Crystal & Functional & Remark & Result \\
\hline
single-layer PtSe2 in contact with W(110) & r2SCAN+rVV10 & the sheet didn't stay whole & work of adhesion W_adh for rigid separation 2.099 J/m2; interfacial spacing 2.332 Å; work function Φ of the contact 4.979 eV; vacuum-level shift ΔE_vac upon sheet adsorption 0.026 eV \\
I41/amd HfSiO4(101) on I-42d MgSiAs2(110) & r2SCAN+rVV10 & - & work of separation 1.36 J/m2; shortest film–substrate distance 1.82 Å; interface dipole potential -2.28 eV \\
rhombohedral NaN3(01-12)/tetragonal HfSiO4(101) heterointerface & r2SCAN+rVV10 with HSE06 band edges & - & valence band offset (NaN3 relative to HfSiO4) 1.53 eV; conduction band offset (NaN3 relative to HfSiO4) -0.53 eV \\
trigonal Cs2PtC2(11-20)/orthorhombic Ca2Sn(100) heterointerface & r2SCAN+rVV10 with HSE06 band edges & - & valence band offset (Cs2PtC2 relative to Ca2Sn) -1.40 eV; conduction band offset (Cs2PtC2 relative to Ca2Sn) -0.26 eV \\
single-layer SnO in contact with Ru(10-10) & r2SCAN+rVV10 & the sheet didn't stay whole & work of adhesion W_adh for rigid separation 2.406 J/m2; interfacial spacing 2.123 Å; work function Φ of the contact 4.842 eV; vacuum-level shift ΔE_vac upon sheet adsorption -0.399 eV \\
tetragonal Ag2BaGeS4(100)/orthorhombic YF3(101) heterointerface & r2SCAN+rVV10 with HSE06 band edges & - & valence band offset (Ag2BaGeS4 relative to YF3) 5.73 eV; conduction band offset (Ag2BaGeS4 relative to YF3) -2.96 eV \\
cubic Ca3PN(110)/orthorhombic AlTaO4(010) & r2SCAN+rVV10 & - & work of separation 1.55 J/m2; shortest film–substrate distance 1.87 Å; interface dipole potential -1.73 eV \\
Pt(001)/tungsten carbide-type TaN(10−10) stack & r2SCAN+rVV10 & this method failed its lab check & work of separation 2.66 J/m2; adhesion work (no more than twice the surface energy of the metal) 2.66 J/m2; contact angle 86 degrees \\
P63/mmc BaNiO3(10-10) on Pcca BiGaO3(010) & r2SCAN+rVV10 & - & work of separation 1.16 J/m2; shortest film–substrate distance 2.59 Å; interface dipole potential -0.89 eV \\
CdTe–Hg0.5Mg0.5Te heterointerface, strained to CdTe (110) & HSE06+SOC & - & conduction band offset (Hg0.5Mg0.5Te relative to CdTe) -0.170 eV; valence band offset (CdTe relative to Hg0.5Mg0.5Te) 0.057 eV; calculated band gap Eg of CdTe 1.266 eV; calculated band gap Eg of Hg0.5Mg0.5Te 1.154 eV \\
PdIn contact on GaAs(110) & r2SCAN with HSE06 band edges & this method failed a lab check: a barrier's change between two contacts on one III–V crystal; this method failed a lab check: a barrier's change between two nitrides or other such compounds on Si or Ge & Schottky barrier height for electrons 0.71 eV; Schottky barrier height for holes 0.51 eV \\
orthorhombic ZrO2(110)/rhombohedral IrF3(10-14) heterointerface & r2SCAN+rVV10 with HSE06 band edges & - & valence band offset (ZrO2 relative to IrF3) -1.54 eV; conduction band offset (ZrO2 relative to IrF3) 0.73 eV \\
VRh on GaSb(001) & r2SCAN with HSE06 band edges & this method failed its lab check & Schottky barrier height for electrons 0.31 eV; Schottky barrier height for holes 0.22 eV \\
TiN on CdSe(10-10) & r2SCAN with HSE06 band edges & this method failed a lab check: a barrier's change between two contacts on one III–V crystal; this method failed a lab check: a barrier's change between two nitrides or other such compounds on Si or Ge & Schottky barrier height for electrons -0.11 eV; Schottky barrier height for holes 1.53 eV \\
In(101) on AlF3(11−20) (rhombohedral trifluoride structure) & r2SCAN+rVV10 with HSE06 band edges & - & Schottky barrier height for electrons 0.88 eV \\
Fm-3m YP(100) on P63/mmc Ti2AlC(0001) & r2SCAN+rVV10 & - & work of separation 2.62 J/m2; shortest film–substrate distance 2.56 Å; Φ(YP) − Φ(Ti2AlC) -0.81 eV \\
orthorhombic SrBi2Ta2O9(100)/tetragonal ZnGeP2(100) heterointerface & r2SCAN+rVV10 with HSE06 band edges & - & valence band offset (SrBi2Ta2O9 relative to ZnGeP2) -2.85 eV; conduction band offset (SrBi2Ta2O9 relative to ZnGeP2) -0.98 eV \\
ZrCr2 on InAlP2(110) & r2SCAN with HSE06 band edges & this method failed its lab check & Schottky barrier height for electrons 0.77 eV; Schottky barrier height for holes 1.46 eV \\
cubic Rh(111)/rhombohedral RbDyS2(0001) & r2SCAN+rVV10 & - & shortest film–substrate distance 3.28 Å; interface dipole potential 3.35 eV \\
Zr6FeAl2 contact on AlAs(001) & DFT (r2SCAN) & - & interfacial energy σ -0.04 J/m2 \\
rhombohedral RbIO3(11-20)/cubic ZnTe(110) & r2SCAN+rVV10 & - & work of separation 0.51 J/m2; shortest film–substrate distance 2.12 Å; interface dipole potential -1.33 eV \\
Sn–a-SiO2 interface & r2SCAN with HSE06 band edges & a learned potential made the glass; doubtful & Schottky barrier height for holes 5.105 eV \\
monoclinic HgCdO2(11-1)/monoclinic MgMoO4(010) & r2SCAN+rVV10 & - & work of separation 0.48 J/m2; shortest film–substrate distance 2.03 Å; interface dipole potential -0.25 eV \\
hexagonal Co(0001)/cubic InAs(110) & r2SCAN+rVV10 & this method failed a lab check: work of separation & work of separation 1.86 J/m2 \\
Ca contact on InP(110) & r2SCAN with HSE06 band edges & this method failed a lab check: a barrier's change between two contacts on one III–V crystal; this method failed a lab check: a barrier's change between two nitrides or other such compounds on Si or Ge & Schottky barrier height for electrons 0.27 eV; Schottky barrier height for holes 1.07 eV \\
W3In–a-Al2O3 interface & r2SCAN with HSE06 band edges & a learned potential made the glass; doubtful & Schottky barrier height for holes 4.235 eV \\
PdSn3 contact on Si(110) & DFT (r2SCAN) & - & interfacial energy σ 0.67 J/m2 \\
Ba0.5Pb0.5HfO3–BaZrO3 heterointerface, strained to BaZrO3 (001) & a dielectric-dependent hybrid+SOC & this method failed a lab check: barrier for electrons & conduction band offset (BaZrO3 relative to Ba0.5Pb0.5HfO3) 0.246 eV \\
Ni3Cr–a-ZrO2 interface & DFT (r2SCAN) & a learned potential made the glass & work function of the separated electrode 4.343 eV; work of adhesion Wad for rigid separation 2.069 J/m2 \\
Sc5Sn3 contact on ZnO(0001) & r2SCAN with HSE06 band edges & this method failed its lab check & Schottky barrier height for electrons 0.02 eV; Schottky barrier height for holes 2.47 eV \\
Pbcn Mo2C(010) on P-1 HfZrO4(101) [baddeleyite (-101)] & r2SCAN+rVV10 & this method failed a lab check: work of separation & work of separation 2.26 J/m2 \\
crystalline W3MoN4–a-Al2O3 interface & DFT (r2SCAN) & a learned potential made the glass & work function of the separated electrode 5.062 eV; work of adhesion Wad for rigid separation 1.224 J/m2 \\